Formula, System, Method, Remark, Result
"W on the Hf sublattice at the 180° domain boundary on (100) in polar orthorhombic HfO2 (Pca2_1, No. 29)", "defect at (0, 0, 0) of the nonpolar prototype cell, charge state +2, one per 51 Å² of a wall that preserves the tetragonal pattern and polar-layer registry and moves with each O staying in its cation tetrahedron", r2SCAN+rVV10, "not checked against measurements; the fixed cell favours places midway through a step; depends on the cell's width; uncorrected for its images' field, which can attract the wall", "activation energy for the domain wall to step through the defect (easier direction) 0.597 eV; energy barrier for the domain wall to step through the defect in the harder direction 0.604 eV; highest overall energy barrier for domain-wall motion past the defect in the easier direction 0.597 eV; overall energy barrier for the domain wall to pass the defect, harder direction 0.604 eV"
wurtzite ZnO with B replacing Zn at the 180° domain wall on (21-30), "IDB* wall with one kink per 2.5 unit cells, moving by kink propagation, q = +1, wall area per defect 89 Å²", r2SCAN+rVV10, "not checked against measurements; uncorrected for its images' field, which can attract the wall", "activation energy for the domain wall to step through the defect (easier direction) 0.440 eV; energy barrier for the domain wall to step through the defect in the harder direction 0.450 eV; highest overall energy barrier for domain-wall motion past the defect in the easier direction 0.685 eV; overall energy barrier for the domain wall to pass the defect, harder direction 0.685 eV"
"Zr on the Hf sublattice at the 180° domain boundary on (010) in polar orthorhombic HfO2 (Pca2_1, No. 29)", "defect at (0, 0, 0) of the nonpolar prototype cell, charge state 0, one per 53 Å² of a wall that preserves the tetragonal pattern and polar-layer registry and moves with each O staying in its cation tetrahedron", LDA on r2SCAN+rVV10 geometries, "not checked against measurements; may be far too low, as this method favours a form midway through the step", activation energy for the domain wall to step through the defect (easier direction) 0.150 eV; energy barrier for the domain wall to step through the defect in the harder direction 0.185 eV; clean-wall barrier for an equal wall area 0.191 eV
P in place of N at the 180° domain wall on (10-10) in wurtzite AlN, "the zigzag inversion boundary IDB*, charge 0, one defect per 185 Å² of wall, wall moving held flat", HSE06 on r2SCAN+rVV10 geometries, not checked against measurements, "activation energy for the domain wall to step through the defect (easier direction) 5.874 eV; energy barrier for the domain wall to step through the defect in the harder direction 5.933 eV; highest overall energy barrier for domain-wall motion past the defect in the easier direction 6.030 eV; overall energy barrier for the domain wall to pass the defect, harder direction 6.070 eV; clean-wall barrier for an equal wall area 5.947 eV"